Computed values

wurtzite AlN with Gd on 33.3% of the cation sites, (0001) film at 0% biaxial strain, one quasi-random Al32Gd16N48 cell, single domain by r2SCAN+rVV10 (remark: this method missed its lab check) → piezoelectric constant d33,f of a clamped film (along its normal) 7.60 pm/V
amorphous SiO2 with 4.1 OH per nm², reaction [C2H3O2]* + AlMe2(OiPr) → Me* + [C2H3O2]AlMe(OiPr) (AlMe2(OiPr) = isopropoxodimethylaluminium) at a full inhibitor layer of acetic acid (bound by AcOH + OH* → C2H3O2* + H2O; 3.4 per nm²), less one molecule per cell,, 1.45 nm² cell by HSE06-D3(BJ)//r2SCAN+rVV10 (remark: not checked against measurements; one patch of a glass that a learned potential made; the slab has a lower form) → reaction energy (from the separated reactants to the adsorbed products) -1.98 eV, reaction energy (from the separated reactants to the separated products) -1.07 eV